Simulation summary

DFT-HSE06 run on tetragonal GeO2, point defect Rh_{Ge}, charge 0, spin 1/2, about D2h symmetry, nucleus: Rh with 6 O at 1.93 to 1.95 Å, part of the defect and with the most spin (remark: transition-metal guests' couplings missed their lab check; the orbital term is left out, and may be large) finished: rhodium-103 principal hyperfine constant smallest in magnitude = 16.6 MHz, rhodium-103 principal hyperfine constant of middle magnitude = 18.2 MHz, largest-magnitude principal value of the ¹⁰³Rh hyperfine tensor = 87.8 MHz, core-polarisation contribution to A_iso(Rh-103) = 14.4 MHz
DFT-HSE06 run on c-In2O3, point defect Rh_{In}, charge +1, spin 1/2, on the In site with 6 O at a mean 2.18 Å, about Ci symmetry, nucleus: Rh with 6 O at 1.99 to 2.05 Å, part of the defect and with the most spin (remark: transition-metal guests' couplings missed their lab check; the orbital term is left out, and may be large) finished: rhodium-103 principal hyperfine constant smallest in magnitude = 10.7 MHz, rhodium-103 principal hyperfine constant of middle magnitude = 18.3 MHz, largest-magnitude principal value of the ¹⁰³Rh hyperfine tensor = 90.6 MHz, core-polarisation contribution to A_iso(Rh-103) = 15.3 MHz